First-principles data

## LuPt (Pnma)
r²SCAN results
cell volume per atom: 20.7 Å³ per atom

## Ag2BaLa (Pmn2_1, no. 31)
r²SCAN results
cell volume per atom: 32.0 Å³ per atom